Computed values

- CaY2Rh9 in R-3m, rhombohedral: r2SCAN meta-GGA resistivity × MFP, worst axis 15.0 ×10⁻¹⁶ Ω m²
- Sr2Mn2SnO8 in C2/m: r²SCAN+U mean Bader effective charge Q_B of Sr 1.64 e, mean Bader effective charge Q_B of Mn 1.99 e, mean Bader effective charge Q_B of Sn 2.52 e, mean Bader effective charge Q_B of O -1.22 e
- Sr2CaPd2 in P4/mbm, tetragonal: r2SCAN meta-GGA Ca quadrupolar coupling constant C_Q (absolute value) 2.08 MHz, highest pure quadrupole resonance frequency of calcium 0.446 MHz, electric field gradient V_zz at Pd -6.77 ×10²¹ V/m², Pd-site field-gradient asymmetry parameter 0.03, Pd quadrupolar coupling constant C_Q (absolute value) 108 MHz, highest pure quadrupole resonance frequency of palladium 32.4 MHz
- LaCuGe in P-6m2, hexagonal: HSE06 hybrid DFT calculated VBM–CBM gap 0.0 eV
- C16H32N4O8S2 in P-1, triclinic: r²SCAN+rVV10 electron density-of-states effective mass 15 m0, conduction-band effective DOS at room temperature 1.5e+21 cm⁻³, ΔE to next CB 0.90 eV, m_h 39 m0, valence-band density-of-states effective mass 18 m0, valence-band effective DOS at room temperature 1.9e+21 cm⁻³
- PdPt2Bi in Imma, orthorhombic: r2SCAN meta-GGA bare intraband plasma frequency ħω_p 3.36 eV, lowest principal unscreened plasma frequency 2.99 eV, −ε_1/ε_2 at 633 nm 0.02, percentage of solar radiation absorbed by an opaque slab 39 %, light transmittance τ_v of a 10 nm layer 15 %, spectral extent of optical hyperbolicity 0.00 eV
- La3Cu2S6 in I4/mmm, tetragonal: r2SCAN meta-GGA ⟨V_Bader⟩(La) 21.2 Å^3, ⟨V_Bader⟩(Cu) 11.9 Å^3, ⟨V_Bader⟩(S) 25.2 Å^3
- EuNpN3 in Imma: HSE06 hybrid DFT calculated VBM–CBM gap 0.5 eV
- K2MnSnF6 in R-3: HSE06 hybrid DFT calculated E_g^dir 4.15 eV, calculated band gap in the presence of spin-orbit coupling 4.07 eV
- La2RhIr in Amm2: r2SCAN meta-GGA reflectivity for light of wavelength 450 nm 57 %, reflectivity for light of wavelength 550 nm 60 %, reflectivity for light of wavelength 633 nm 59 %, reflectivity for light of wavelength 650 nm 59 %
- CeYPdSe3 in Cmcm, orthorhombic: HSE06 hybrid DFT calculated E_g^dir 1.14 eV
- C12H24N2O2 in P21/c, monoclinic: r²SCAN+rVV10 number of 2p electrons per carbon atom in filled states 2.9, C 2p-band center vs. VBM (occupied states) -4.55 eV, number of 1s electrons per hydrogen atom in filled states 0.7, H 1s-band center vs. VBM (occupied states) -4.92 eV, number of 2p electrons per oxygen atom in filled states 4.8, O 2p-band center vs. VBM (occupied states) -3.22 eV
- Zr4SbAsP2 in P-6m2, hexagonal: r2SCAN meta-GGA As quadrupolar coupling constant C_Q (absolute value) 11.4 MHz, highest pure quadrupole resonance frequency of arsenic 5.69 MHz, electric field gradient V_zz at P 0.62 ×10²¹ V/m², P-site field-gradient asymmetry parameter 0.00
- Ca2RuSn2 in C2/m, monoclinic: r2SCAN meta-GGA ε_1 at 633 nm 1.7, ε″(633 nm) 14
- ordered Mg0.5Zn0.5Hf2 in P4/mmm, tetragonal: r2SCAN meta-GGA ε_1 at 633 nm -1.7, ε″(633 nm) 23
- Cs3Bi(PO4)2 in P-3m1: r2SCAN meta-GGA electric field gradient V_zz at Bi 14.0 ×10²¹ V/m², Bi-site field-gradient asymmetry parameter 0.00, Bi quadrupolar coupling constant C_Q (absolute value) 143 MHz, highest pure quadrupole resonance frequency of bismuth 23.8 MHz, electric field gradient V_zz at P -2.13 ×10²¹ V/m², P-site field-gradient asymmetry parameter 0.00
- Rb2Li2PaSe4 in C2/m, monoclinic: r²SCAN+rVV10 calculated VBM–CBM gap 0.9 eV
- LaAg2Au2 in I4/mmm, tetragonal: r2SCAN meta-GGA density of electronic states at ε_F 0.39 per eV per atom
- Ba2ZnIn3Ga4 in P-4m2, tetragonal: r2SCAN meta-GGA mean Bader effective charge Q_B of Ba 1.23 e, mean Bader effective charge Q_B of Zn -0.15 e, mean Bader effective charge Q_B of In -0.21 e, mean Bader effective charge Q_B of Ga -0.42 e
- Rh2MoIn in P4/mmm: r2SCAN meta-GGA enthalpy of formation -0.3 eV atom⁻¹
- K2MgHfSe4 in P2/m, monoclinic: r²SCAN+rVV10 shifted to the HSE06 gap calculated offset of the absorption onset above the band gap 0.05 eV, threshold energy for direct absorption of 10 per micrometer 3.12 eV, direct optical absorption coefficient α at λ = 589 nm 5.5 per μm, η_max of an ideal 0.5 μm thick solar cell (direct transitions only) 22.1 %
- V6W5Mo in Immm, orthorhombic: r2SCAN meta-GGA average interband dielectric loss factor ε″ over the 800–2500 nm band 26
- Sc7Co2S2 in Imm2, orthorhombic: r2SCAN meta-GGA net magnetization 0.0 Bohr magnetons per atom
- ScMgCu2 in Fm-3m, cubic: r2SCAN meta-GGA plasma frequency ω_p 5.87 eV, root-mean-square Fermi velocity 6.03 ×10⁵ m/s, λ × ρ_0 9.07 ×10⁻¹⁶ Ω m²
- MgGaF5 in Immm, orthorhombic: r2SCAN meta-GGA mean Bader effective charge Q_B of Mg 1.82 e, mean Bader effective charge Q_B of Ga 2.25 e, mean Bader effective charge Q_B of F -0.81 e
- MgIn6Sn2 in P-3m1, trigonal: r2SCAN meta-GGA mean Bader effective charge Q_B of Mg 1.32 e, mean Bader effective charge Q_B of In -0.05 e, mean Bader effective charge Q_B of Sn -0.52 e
- Fe2Cu2Al3 in Cmmm, orthorhombic: r2SCAN meta-GGA number of 3d electrons per iron atom in filled states 6.8, mean energy of the filled iron 3d states measured from the Fermi level -2.78 eV, number of 3d electrons per copper atom in filled states 9.7, mean energy of the filled copper 3d states measured from the Fermi level -3.89 eV, number of 3p electrons per aluminum atom in filled states 2.6, mean energy of the filled aluminum 3p states measured from the Fermi level -4.23 eV
- Ti2CoCu in P4/mmm, tetragonal: r2SCAN meta-GGA ε_1 at 633 nm 5.4, ε″(633 nm) 15
- LiLa5Te8 in I-4: r²SCAN+rVV10 volumetric mass density 6.39 g/cc
- La3RhZn in C2/m, monoclinic: r2SCAN meta-GGA first-neighbor distance r(Zn–Zn) 2.53 Å, minimum lanthanum–rhodium bond distance d_min 2.73 Å
- RbCdPuBr6 in P-31c, trigonal: r²SCAN+rVV10 net magnetization 0.6 Bohr magnetons per atom
- Ca3Ga2 in Immm, orthorhombic: r2SCAN meta-GGA bare intraband plasma frequency ħω_p 3.39 eV, lowest principal unscreened plasma frequency 2.61 eV, lowest bulk plasmon energy 11.64 eV, −ε_1/ε_2 at 633 nm 0.34, percentage of solar radiation absorbed by an opaque slab 44 %, light transmittance τ_v of a 10 nm layer 33 %